Computed values

## Mg_1 on Cu(100)
transition-state theory on RPBE with r2SCAN+rVV10's prefactor results
remark: the same calculation in r2SCAN+rVV10 missed its lab check on barriers
Γ<sub>hop</sub> per path in the easiest direction at 25 °C: 2.6e+08 s⁻¹
Γ<sub>hop</sub> per path in the easiest direction at 100 °C: 1.8e+09 s⁻¹
Γ<sub>hop</sub> per path in the easiest direction at 250 °C: 1.7e+10 s⁻¹
Γ<sub>hop</sub> per path in the easiest direction at 400 °C: 5.6e+10 s⁻¹